{"formula": "amorphous SiO2 with 4.1 OH/nm²", "case": "reaction O-H* + O-SiHMe2* → (O)2SiMe2* + H2 (later ligand exchange; following O-H* + SiH2Me2 → O-SiHMe2* + H2; the grafted Si is bonded to one O of the surface), surface cell area 1.45 nm²", "xc": "HSE06-D3(BJ)//r2SCAN+rVV10", "remark": "r2SCAN+rVV10 missed its lab check on barriers; one patch of a glass that a learned potential made", "activation energy [eV]": 1.72, "reverse reaction barrier relative to the adsorbed product state [eV]": 2.25}